## tetragonal Bi₂CuO₄ (copper bismuth oxide) (I4/mmm)
r²SCAN+D3(BJ)-ATM results
D(E) averaged from about 0.4 eV below to about 0.4 eV above EF: 0.228 states/eV per atom

## Pd2MnTe4 (I41/amd), Sb substituting for Te, 1 in 16
r2SCAN meta-GGA results
D(E) averaged from about 0.4 eV below to about 0.4 eV above EF: 0.594 states/eV per atom
electron spin polarization in an energy window around EF: -13.55 %
net spin magnetization integrated over the cell: 12.56 μ_B
largest on-site spin moment: 3.683 μ_B

## GdCo2Si2 (I4/mmm), neutral N interstitial, 40-atom cell
DFT (PBEsol) results
D(E) averaged from about 0.4 eV below to about 0.4 eV above EF: 0.611 states/eV per atom
electron spin polarization in an energy window around EF: 1.46 %
net spin magnetization integrated over the cell: 0.846 μ_B
largest on-site spin moment: 7.031 μ_B

## hexagonal Ti₃Fe₃As₂P (P6̄)
r2SCAN meta-GGA results
D(E) averaged from about 0.4 eV below to about 0.4 eV above EF: 0.699 states/eV per atom
alloy formation enthalpy from the P6̄2m parent compounds TiFeP and TiFeAs: 1.957 meV atom⁻¹

## tetragonal CaScPt₂Al (I4̄m2)
HSE06 hybrid DFT results
D(E) averaged from about 0.4 eV below to about 0.4 eV above EF: 0.424 states/eV per atom

## rhombohedral V₂Te₃ (R3̄)
HISS results
remark: not the ground state
D(E) averaged from about 0.4 eV below to about 0.4 eV above EF: 0.296 states/eV per atom
electron spin polarization in an energy window around EF: 37.61 %
largest on-site spin moment: 2.720 μ_B

## trigonal PuNiGa (P31m)
r2SCAN meta-GGA results
remark: not the ground state
D(E) averaged from about 0.4 eV below to about 0.4 eV above EF: 1.190 states/eV per atom
electron spin polarization in an energy window around EF: 53.99 %
largest on-site spin moment: 4.941 μ_B

## orthorhombic Ca₂Ni₄InSb₃ (C222), lanthanum substituting for calcium, 1 in every 6 substituted
r²SCAN+SOC results
D(E) averaged from about 0.4 eV below to about 0.4 eV above EF: 0.536 states/eV per atom

## rhombohedral TaNbW₂C₃ (R3m)
DFT (PBEsol) results
D(E) averaged from about 0.4 eV below to about 0.4 eV above EF: 0.439 states/eV per atom

## CaZnIn5 (P4/mmm), Pb substituting for In (12-fold site), 1 in 20
DFT (PBEsol) results
D(E) averaged from about 0.4 eV below to about 0.4 eV above EF: 0.405 states/eV per atom

## tetragonal VCr₃ (P4/mmm)
r²SCAN-L results
D(E) averaged from about 0.4 eV below to about 0.4 eV above EF: 0.634 states/eV per atom

## trigonal LuPdAl (P31m), nickel substituting for palladium (6-fold site), 1 in every 9 substituted
r2SCAN meta-GGA results
D(E) averaged from about 0.4 eV below to about 0.4 eV above EF: 0.593 states/eV per atom